Relaxed structures from a DFT study of the reaction (CH3)3CNH2* → CH3C(CH2)(CH3)NH2* + H* on Ir(111) precovered with 7.8 NH per nm²

They can include metastable forms and reference structures, such as a clean host or a free molecule. Learned potentials proposed many of the starting structures, and made any amorphous part.

A slab (H8Ir96N8), relaxed in rev-vdW-DF2 with the first 64 atoms held:
112
Lattice="10.9144 0 0 -5.4572 9.4522 0 0 0 30" pbc="T T F"
Ir 1.364 0.788 6
Ir 4.093 0.788 6
Ir 6.822 0.788 6
Ir 9.55 0.788 6
Ir 0 3.151 6
Ir 2.729 3.151 6
Ir 5.457 3.151 6
Ir 8.186 3.151 6
Ir -1.364 5.514 6
Ir 1.364 5.514 6
Ir 4.093 5.514 6
Ir 6.822 5.514 6
Ir -2.729 7.877 6
Ir 0 7.877 6
Ir 2.729 7.877 6
Ir 5.457 7.877 6
Ir 0 0 8.228
Ir 2.729 0 8.228
Ir 5.457 0 8.228
Ir 8.186 0 8.228
Ir -1.364 2.363 8.228
Ir 1.364 2.363 8.228
Ir 4.093 2.363 8.228
Ir 6.822 2.363 8.228
Ir -2.729 4.726 8.228
Ir 0 4.726 8.228
Ir 2.729 4.726 8.228
Ir 5.457 4.726 8.228
Ir -4.093 7.089 8.228
Ir -1.364 7.089 8.228
Ir 1.364 7.089 8.228
Ir 4.093 7.089 8.228
Ir 0 1.575 10.456
Ir 2.729 1.575 10.456
Ir 5.457 1.575 10.456
Ir 8.186 1.575 10.456
Ir -1.364 3.938 10.456
Ir 1.364 3.938 10.456
Ir 4.093 3.938 10.456
Ir 6.822 3.938 10.456
Ir -2.729 6.301 10.456
Ir 0 6.301 10.456
Ir 2.729 6.301 10.456
Ir 5.457 6.301 10.456
Ir -4.093 8.665 10.456
Ir -1.364 8.665 10.456
Ir 1.364 8.665 10.456
Ir 4.093 8.665 10.456
Ir 1.364 0.788 12.684
Ir 4.093 0.788 12.684
Ir 6.822 0.788 12.684
Ir 9.55 0.788 12.684
Ir 0 3.151 12.684
Ir 2.729 3.151 12.684
Ir 5.457 3.151 12.684
Ir 8.186 3.151 12.684
Ir -1.364 5.514 12.684
Ir 1.364 5.514 12.684
Ir 4.093 5.514 12.684
Ir 6.822 5.514 12.684
Ir -2.729 7.877 12.684
Ir 0 7.877 12.684
Ir 2.729 7.877 12.684
Ir 5.457 7.877 12.684
Ir 2.743 0 14.922
Ir 8.173 0.007 14.934
Ir 9.554 2.345 14.905
Ir 1.375 2.366 14.88
Ir 4.1 2.356 14.941
Ir 6.814 2.364 14.924
Ir -2.732 4.735 14.892
Ir 0.001 4.729 14.923
Ir 2.729 4.716 14.915
Ir 5.469 4.717 14.861
Ir -1.348 7.09 14.924
Ir 1.374 7.101 14.887
Ir 4.079 7.077 14.9
Ir 6.806 7.081 14.875
Ir -0.009 9.446 14.898
Ir -5.449 9.451 14.901
Ir 0.003 1.519 17.097
Ir -1.39 3.959 17.074
Ir 4.145 3.957 17.092
Ir -2.752 6.302 17.099
Ir 2.755 6.327 17.122
Ir 5.41 6.316 17.148
Ir -4.177 8.604 17.131
Ir 4.132 8.635 17.07
Ir 2.673 1.627 17.194
Ir 5.474 1.61 17.232
Ir 8.284 1.579 17.237
Ir 1.365 3.89 17.203
Ir 6.815 3.988 17.249
Ir -0.01 6.19 17.238
Ir 1.443 8.65 17.244
Ir -1.42 8.662 17.363
N 6.9 0.803 18.433
N 8.272 3.218 18.448
N 1.476 5.475 18.428
N 0.053 7.793 18.429
N 4.041 0.911 18.456
N 1.25 2.305 18.467
N 5.385 4.787 18.463
N -2.905 7.78 18.455
H 6.909 0.799 19.459
H 4.011 0.94 19.483
H 1.276 2.3 19.493
H 8.298 3.21 19.473
H 5.363 4.814 19.487
H 1.445 5.465 19.453
H -2.931 7.749 19.48
H 0.084 7.767 19.455
